Computed values

Q: What does r2SCAN+rVV10 give for the reaction NH2* + H* → NH* + H2(g) (elimination from an adsorbed fragment; the group's H leaves with the other site's H) at two neighbouring top atoms (Al-NH2 and Al-H) on otherwise H-covered AlN(0001) (H on three top atoms in four, 1.00 nm² cell) (remark: the surface rearranged as it relaxed)?
A: The Bader charge of the reacting Al atom at the transition state is 2.50 e and the Bader charge of the reacting N atom at the transition state is -1.87 e.